Computed values

CsBaInTe3 in Cmcm was studied in r²SCAN, where its magnetic moment equals 0.00 μB/atom.